Simulation summary

According to PET-OMat-S (machine-learned potential), TiNbCN in P-6m2 has an enthalpy of formation of -0.79 eV per atom.

At the DFT (r2SCAN) level, two-layer pseudowollastonite (CaSiO<sub>3</sub>) (ε = +2.4% along [001], all other strain components zero) shows a static dielectric constant ε<sub>0</sub> of 9.9. Experimentally, unstrained CaSiO3 (α, C2/c) has a static permittivity of 6.82 (ceramic, at microwave frequency).